Compound  Case  Theory  Remark  Distance from O to the nearest host atom [Å]  Coordination number of O
additional O atom in a-Ta4N5  mean over cells, at the highest saddle of the easiest endless path  r2SCAN  a learned potential made the glass  1.97  3.7
additional O atom in a-Ti42Si8N50  mean over cells, at the highest saddle of the easiest endless path  r2SCAN  a learned potential made the glass  1.87  3